InGaSe2 (space group I222), +0.75% biaxial strain in the (001) plane by DFT (r2SCAN) -> distance from gallium to the furthest atom in its first coordination sphere 3.473 Å, perpendicular strain ε⊥ along the (001) normal -0.588 %